With r²SCAN, we obtain for rhombohedral MnIn3Ca2S8 (R-3m) a magnetization M of 0.3 μB per atom.
With HSEsol, we obtain for ScCr2Ge2 (I4/mmm) (-1% biaxial strain in the (001) plane) a magnetization M of 0.0 μB per atom.